First-principles data

With rev-vdW-DF2, we obtain for CHCHCCHCO adsorbed on Ir(100) a d_min(C–Ir), adsorbate C to surface Ir of 2.03 angstrom, an intra-adsorbate C–H bond length of 1.10 angstrom, a max. C-C bond length (adsorbate) of 1.50 angstrom and an intra-adsorbate C–O bond length of 1.22 angstrom.